Simulation summary

| compound | theory | remark | result |
|---|---|---|---|
| SiH₂OCH₃(ads) on TaSi₂(101̄2) with Si termination | rev-vdW-DF2 | the surface itself rearranges | r(O–Si) within the adsorbate 1.85 Å; d_max(Si-H) within the adsorbate 1.64 Å |
| SiHOC(CH₃)(CHC(CH₃)(O)) on the Si-terminated PtSi(011) surface (b < a < c) | rev-vdW-DF2 | - | r(O–Si) within the adsorbate 1.67 Å; r(Si–H) within the adsorbate 1.49 Å |